When a free-standing (110) film of 6 cation layers cut from tetragonal (P42/nmc) Hf0.5Zr0.5O2 (indexed on a 3.6 × 3.6 × 5.2 Å cell, Hf and Zr in alternate planes, with 2 × (O added as a peroxide) on each face per 26 Å² cell) is calculated with r2SCAN+rVV10 (remark: not checked against measurements), the energy of the crystal that it was cut from relative to the bulk monoclinic (P21/c) phase is 94.9 meV per cation. We ran r2SCAN on r2SCAN+rVV10 geometries on a free-standing (100) film of 2 cation layers cut from polar orthorhombic (Pca21) HfO2 (polar axis c, in-plane lattice relaxed, with areas as cut, bare) (remark: not checked against measurements) and found that its energy of the crystal that it was cut from relative to the bulk monoclinic (P21/c) phase is 61.7 meV per cation.